First-principles data

* Ni (nickel), (0001)-oriented film, ca. 8 Å thick: WC net magnetization 0.68 μ_B/atom
* Heusler MnRh2Sn [No. 225], (110) surface plane, thickness t = 4.4 Å: PBEsol net magnetization 1.10 μ_B/atom